Q: What does PBE+D3(BJ) give for the neutral point defect Sn$_{i}$ in trigonal HfSnS$_{3}$Se in P3m1, trigonal (24 atoms/cell)?
A: The theoretical highest occupied to lowest unoccupied eigenvalue gap is 0.000 eV.

Q: What does PBEsol give for MgZnSe2 in P3m1?
A: The hole effective mass m$_{h}$* harmonically averaged over directions is 0.336 m_0, the G$_{H}$ is 19.23 GPa, the VRH-averaged elastic modulus E is 51.72 GPa, the elastic tensor component C$_{11}$ is 82.72 GPa and the elastic tensor component C$_{12}$ is 43.71 GPa.

Q: What does PBEsol give for trigonal Al$_{6}$GaBAs$_{8}$ in P3m1, trigonal?
A: The formation energy per atom is -0.3 eV/atom.

Task: estimate the LDA result for rhombohedral LaBi$_{2}$FeO$_{6}$ in R3, rhombohedral.
Answer: theoretical widest band gap in the vicinity of the Fermi level 1.129 eV and theoretical highest occupied to lowest unoccupied eigenvalue gap 1.129 eV

Task: estimate the LDA result for the (100) surface of monoclinic CaMgH$_{4}$ in P2$_{1}$/m, monoclinic (film thickness 5.8 Å).
Answer: ionization potential 5.3 eV

Task: estimate the vdW-DF-cx result for the (100) surface of orthorhombic ordered Sn$_{0.5}$Ge$_{0.5}$O$_{2}$ in Cmmm, orthorhombic (film thickness 6.5 Å).
Answer: ionization potential 8.1 eV

Task: estimate the GFN1-xTB (tight binding) result for a neutral C vacancy (site 1 of 2) in Si5C2Ge3 in Cm (30-atom cell).
Answer: density of states N(E) averaged over approximately E$_{F}$ ± 0.4 eV 0.191 states/eV per atom

Task: estimate the PBE result for NiO in Fm-3m (remark: not the ground state; doubtful).
Answer: density of states N(E) averaged over approximately E$_{F}$ ± 0.2 eV 0.757 states/eV per atom, mean Fermi velocity ⟨v$_{F}$⟩ 3.330 10⁵ m/s, spin polarisation in the vicinity of the Fermi level -9.71 % and maximum local spin moment 1.218 μ_B
As measured, it has an ordered moment of 2 μB (rock salt, for Ni).